Computed values

## Li2CuSb (space group F-43m)
r²SCAN results
remark: without LO-TO splitting
highest zone-center phonon frequency: 360 cm⁻¹

## CsCa(NO2)3 (space group R3)
r²SCAN results
remark: without LO-TO splitting
highest zone-center phonon frequency: 1380 cm⁻¹

## Ba3PtSe2 (space group Immm)
r2SCAN+rVV10 results
remark: without LO-TO splitting
highest zone-center phonon frequency: 132 cm⁻¹

## CaU(PO4)2 (space group Pnma)
r2SCAN+U results
remark: without LO-TO splitting
highest zone-center phonon frequency: 1110 cm⁻¹

## CaSiN2 (space group I-42d)
r²SCAN results
remark: without LO-TO splitting
highest zone-center phonon frequency: 925 cm⁻¹

## CsHoCdTe3 (space group Cmcm)
r2SCAN+rVV10 results
remark: without LO-TO splitting
highest zone-center phonon frequency: 170 cm⁻¹

## BaCr5Se8 (space group C2/m)
r²SCAN results
remark: has imaginary modes; without LO-TO splitting
highest zone-center phonon frequency: 281 cm⁻¹

## Li2MnP2O7 (space group P2_1/c)
r2SCAN+U results
remark: without LO-TO splitting
highest zone-center phonon frequency: 1204 cm⁻¹

## ZnMnAl4Se8 (space group P-4)
r2SCAN+rVV10 results
remark: without LO-TO splitting
highest zone-center phonon frequency: 395 cm⁻¹

## G-type La2Si2O7
r²SCAN results
remark: without LO-TO splitting
highest zone-center phonon frequency: 1090 cm⁻¹

## Ti2Pd3 (space group Cmcm)
r²SCAN results
remark: without LO-TO splitting
highest zone-center phonon frequency: 269 cm⁻¹

## Sn3Se2S2 (space group C2/m)
r2SCAN+rVV10 results
remark: without LO-TO splitting
highest zone-center phonon frequency: 285 cm⁻¹